La3Rh4In2 [C2/m]; DFT-r2SCAN; colour CIELAB (L*): 77; colour CIELAB (a*): -1; colour CIELAB (b*): 1; colour CIELAB (C*): 1
Ti3Mn2 [P4/mmm]; DFT-r2SCAN; reflectance (450 nm): 49 %; reflectance (550 nm): 47 %; reflectance (633 nm): 47 %; reflectance (650 nm): 48 %